Computed values

r²SCAN ΔSCF on r²SCAN+rVV10 geometries gives a surface O atom (bonded to 2 Zn, and to Al of the adsorbate; 0.1 Å below the adsorbate-free surface's top heavy atom) beside the adsorbed product of the step O-AlMeCl* + H2O → O-AlCl(OH)* + CH4 (earlier: AlMe2Cl monomer binds at O-H and loses Me as CH4) on amorphous InGaZnO4 surface with OH at an areal density of 6.9 nm⁻² (adsorbed at a surface density of 0.86 × 10¹⁴ per cm²) (remark: its lab check passed, but had no case like this; one small patch, and a learned potential made the glass; the surface is metastable, as it has a lower form; the product may have lower forms) a core-level O 1s binding energy (from the vacuum level of the adsorbate-free surface, calibrated to one measured line) of 535.05 eV, a core-level O 1s binding-energy shift (relative to the substrate's own line) of 0.50 eV, an initial-state part of the O 1s shift (relative to the substrate's own line) of -0.29 eV and a final-state (screening) part of the O 1s shift (relative to the substrate's own line) of 0.79 eV.

HSE06 ΔSCF on r²SCAN+rVV10 geometries gives an O atom (in C2H5Cl2HfO2; bonded to C and Hf; accepting an H bond from O) of the adsorbed product of the step O-HfCl3* + glycol → O-HfCl2(OCH2CH2OH)* + HCl (earlier: HfCl4 binds at O-H and loses Cl as HCl) on SiO2(101) (α-cristobalite, single SiOH: 4.9 nm⁻²) (adsorbed at a surface density of 0.61 × 10¹⁴ per cm²) (remark: its lab check passed, but had no case like this; the product may have lower forms) a core-level O 1s binding energy (from the vacuum level of the adsorbate-free surface, calibrated to one measured line) of 537.45 eV and a core-level O 1s binding-energy shift (relative to the substrate's own line) of -0.50 eV.

HSE06 ΔSCF on r²SCAN+rVV10 geometries predicts that a surface O atom (bonded to 2 Al, and to C of the adsorbate; 0.3 Å above the adsorbate-free surface's top heavy atom) beside intact adsorbed hexafluoroacetylacetone (enol) on bare α-Al2O3(0001) (coverage 0.73 per nm²) (remark: its lab check passed, but had no case like this; at best metastable, as a reacted form is lower; a bond of the surface opens) has a core-level O 1s binding energy (from the vacuum level of the adsorbate-free surface, calibrated to one measured line) of 537.39 eV and a core-level O 1s binding-energy shift (relative to the substrate's own line) of 2.16 eV.

PBEsol ΔSCF on r²SCAN+rVV10 geometries predicts that a surface O atom (bonded to 2 Hf, and to C of the adsorbate; level with the adsorbate-free surface's top heavy atom) beside intact adsorbed hexafluoroacetylacetone (enol) on bare m-HfO2(-111) surface (adsorbed at a surface density of 0.76 × 10¹⁴ per cm²) (remark: its lab check passed, but had no case like this; at best metastable, as a reacted form is lower) has a core-level O 1s binding energy (from the vacuum level of the adsorbate-free surface, calibrated to one measured line) of 537.20 eV and a core-level O 1s binding-energy shift (relative to the substrate's own line) of 1.55 eV.

PBEsol ΔSCF on r²SCAN+rVV10 geometries predicts that an O atom (in OS; bonded to S, and to Si of the surface) of reacted SOCl2 (split into OS (on Si) and 2 × Cl (on Si)) on p(2×2) asymmetric-dimer reconstruction of clean Si(100) (adsorbed at a surface density of 0.85 × 10¹⁴ per cm²) (remark: its lab check passed, but had no case like this; other products may be lower) has a core-level O 1s binding energy (from the vacuum level of the adsorbate-free surface, calibrated to one measured line) of 536.33 eV.

r²SCAN ΔSCF on r²SCAN+rVV10 geometries predicts that a surface O atom (bonded to 3 Zr, and to Hf of the adsorbate; 0.5 Å below the adsorbate-free surface's top heavy atom) beside the adsorbed product of the step Hf(NEtMe)4 → Hf(NEtMe)3* + NEtMe* on bare m-ZrO2(-111) surface (adsorbed at a surface density of 0.75 × 10¹⁴ per cm²) (remark: its lab check passed, but had no case like this; the product may have lower forms) has a core-level O 1s binding energy (from the vacuum level of the adsorbate-free surface, calibrated to one measured line) of 535.00 eV, a core-level O 1s binding-energy shift (relative to the substrate's own line) of -0.15 eV, an initial-state part of the O 1s shift (relative to the substrate's own line) of -0.06 eV and a final-state (screening) part of the O 1s shift (relative to the substrate's own line) of -0.09 eV.

r²SCAN ΔSCF on r²SCAN+rVV10 geometries gives a surface O atom (bonded to Ir, and to C of the adsorbate; 0.8 Å above the adsorbate-free surface's top heavy atom) beside reacted acetic acid (split into C2H3O (on Ir and O) and OH (on Ir)) on 0.25 ML O(fcc)/Ir(111)-(2×2) (adsorbed at a surface density of 0.98 × 10¹⁴ per cm²) (remark: other products may be lower) a core-level O 1s binding energy (from the Fermi level, calibrated to one measured line) of 531.10 eV.

r²SCAN ΔSCF on r²SCAN+rVV10 geometries gives a surface O atom (bonded to 2 Zn, and to Al of the adsorbate; 0.2 Å above the adsorbate-free surface's top heavy atom) beside the adsorbed product of the step O-H* + AlCl3 → O-AlCl2* + HCl on hydroxyl-covered wurtzite-type ZnO(0001) bearing 5.6 bridge-bonded OH groups per square nanometer (adsorbed at a surface density of 0.92 × 10¹⁴ per cm²) (remark: its lab check passed, but had no case like this; the slab has an unscreened polarization field; the slab's own field lowers the top's lines by roughly 0.2 eV against the substrate's; the product may have lower forms) a core-level O 1s binding energy (from the vacuum level of the adsorbate-free surface, calibrated to one measured line) of 532.75 eV, a core-level O 1s binding-energy shift (relative to the substrate's own line) of -0.53 eV and an initial-state part of the O 1s shift (relative to the substrate's own line) of -1.05 eV.

RPBE ΔSCF on r²SCAN+rVV10 geometries gives a surface O atom (bonded to 2 Mo, and to Hf of the adsorbate; 0.5 Å above the adsorbate-free surface's top heavy atom) beside the adsorbed product of the step HfCl4 → HfCl3* + Cl* on Mo(110)-(2×1) with 0.5 ML of O in threefold hollow sites (adsorbed at a surface density of 0.89 × 10¹⁴ per cm²) (remark: its lab check passed, but had no case like this; the product may have lower forms) a core-level O 1s binding energy (from the Fermi level, calibrated to one measured line) of 530.43 eV.